DFT results

* Tl6Cd2BiSb in Pm, no. 6: rMS-RPBEl (remark: doubtful: it includes the strain energy of another functional's geometry) energy of mixing from Tl3CdBi and Tl3CdSb in the P21/m structure 1.401 meV/atom